Computed values

dhcp gold by rev-vdW-DF2 (remark: without LO-TO splitting) → ω_max(Γ) 147 cm-1
Li2PbAl (P4/mmm, No. 123) by PET-OMAD-S (machine-learned potential) → formation energy from the elements -0.15 eV/atom